DFT results

| compound | space group | theory | density [g/cm³] | mean distance to the nearest neighbour [Å] | lattice constant a [Å] | lattice constant c [Å] | mean distance from the Ba site to its 6 nearest neighbours [Å] |
|---|---|---|---|---|---|---|---|
| Ba₃MoO₆ | R3̄ | hybrid DFT (HSE06) | 5.501 | 2.135 | 10.27 | 11.99 | 2.659 |